Computed values

yttrium boride YB (Cmcm), (1 0 0) surface plane, 3.5-Å-thick slab
functional: r2SCAN meta-GGA
vacuum work function: 2.68 eV

ytterbium nickel phosphide YbNi4P2 (P4_2/mnm), (0 0 1) surface plane, 5.3-Å-thick slab
functional: r2SCAN meta-GGA
vacuum work function: 3.97 eV

YScGe2 (Pmc21), (010) surface, 16.7 Å film
functional: r2SCAN+D3(BJ)-ATM
vacuum work function: 3.51 eV

LaAlGe2 (Cmcm), (001) surface, 7.1 Å film
functional: DFT-LDA
vacuum work function: 3.66 eV

Sr-Mg-La compound Sr4Mg5La (P4/mmm), (1 0 1) surface plane, 12.0-Å-thick slab
functional: rMS-RPBEl
vacuum work function: 2.76 eV

Mg-Rh-Bi compound Mg5Rh6Bi (Cmmm), (0 1 0) surface plane, 6.6-Å-thick slab
functional: r2SCAN meta-GGA
vacuum work function: 4.33 eV

Pd4AuZn5 (P4/mmm), (110) surface, 4.1 Å film
functional: r2SCAN meta-GGA
vacuum work function: 4.59 eV

Ti-Ni-Zn compound Ti4NiZn (P4/mmm), (1 1 0) surface plane, 8.4-Å-thick slab
functional: r2SCAN+rVV10
remark: doubtful: the cells may be in different spin or electronic states, so their differences needn't come from the stated change
vacuum work function: 4.15 eV

Pt-Zn-Ga compound Pt4Zn3Ga (I4/mmm), (1 0 0) surface plane, 4.0-Å-thick slab
functional: HISS
vacuum work function: 4.87 eV

Mg-Zr-Cu compound MgZr4Cu (P4/mmm), (1 1 0) surface plane, 8.8-Å-thick slab
functional: HSE06 hybrid DFT
vacuum work function: 3.48 eV

V-Ru compound V2Ru, (0001) thin film, approx. thickness: 13 Å, orientation: {111} (parent cubic basis), substitution: Ta for outermost V
functional: DFT-LDA
vacuum work function: 3.21 eV

Ni-Fe compound NiFe, (110) thin film, approx. thickness: 10 Å, orientation: {110} (parent cubic basis), substitution: Mn for outermost Fe
functional: HSE06 hybrid DFT
remark: doubtful: the cells may be in different spin or electronic states, so their differences needn't come from the stated change
vacuum work function: 3.81 eV

Mg-Sc-Zr-Ir compound MgScZrIr (F-43m), (1 1 0) surface plane, 18.8-Å-thick slab
functional: HSE06 hybrid DFT
remark: doubtful: the cells may differ in a second way, such as a distortion that only some of them made, so their differences needn't come from the stated change
vacuum work function: 3.01 eV

AlCaGa2InIr(0 0 1) surface (Pmma), 21.3-Å-thick slab
functional: HSE06 hybrid DFT
vacuum work function: 3.19 eV

NiAs-type scandium monotelluride(11-20) surface (P6_3/mmc), 6.1-Å-thick slab
functional: r2SCAN+SOC
vacuum work function: 3.31 eV

Sc6IrAg5 (Cmmm), (010) surface, 21.4 Å film
functional: HSE06 hybrid DFT
vacuum work function: 3.70 eV

Pt-Au compound Pt2Au, (0001) thin film, film thickness ~14 Å, {111}-oriented with respect to the parent cubic axes
functional: DFT-LDA
vacuum work function: 6.21 eV

rhodium zinc boride Rh2ZnB (Cmcm), (1 1 0) surface plane, 13.9-Å-thick slab
functional: HISS
vacuum work function: 4.07 eV

Sr-Ir-Pd compound Sr4IrPd (C2/c), (0 0 1) surface plane, 6.4-Å-thick slab
functional: HSE06 hybrid DFT
vacuum work function: 2.44 eV

SSe3SnTa (Pm), free-standing 2D crystal, 4 ML
functional: r2SCAN+rVV10
remark: doubtful
vacuum work function: 5.30 eV

Nb-Ir compound NbIr (Pmma), (0 0 1) surface plane, 9.6-Å-thick slab
functional: DFT (PBEsol)
vacuum work function: 4.45 eV

vanadium carbide V3C (Cmcm), (1 1 0) surface plane, 8.4-Å-thick slab
functional: DFT-LDA
vacuum work function: 4.04 eV

Sr-Mg-Hf-Pt compound SrMgHfPt2 (I-4m2), (1 0 0) surface plane, 8.7-Å-thick slab
functional: DFT-LDA
vacuum work function: 3.60 eV

Hf2ZrC2N (P3m1), (11-20) surface, 4.9 Å film
functional: HSE06 hybrid DFT
vacuum work function: 3.36 eV